DFT results

Hf4AsN4Te [P-6m2] by DFT (r2SCAN) → formation enthalpy -1.59 eV per atom
Cr4AlCuTe8 [F-43m] by DFT (r2SCAN) → compression modulus 59 GPa
MgAlF5 [C2/c] by DFT (r2SCAN) → compression modulus 62 GPa
NbCu2CsSe4 [Ama2] by hybrid DFT (HSE06) → average volume per atom 29.2 Å^3/atom
WTl2O6 [P4_2/mnm] by DFT (r2SCAN) → formation enthalpy -1.39 eV per atom
GaInAsP [R3m] by DFT (r2SCAN) → modulus of elasticity in shear 39 GPa, tensile modulus 99 GPa
Al6Ca4S13 [I-43m] by DFT (r2SCAN) → formation enthalpy -1.59 eV per atom
Ga8Ba4Ge15 [I-42m] by hybrid DFT (HSE06) → calculated VBM–CBM gap 0.71 eV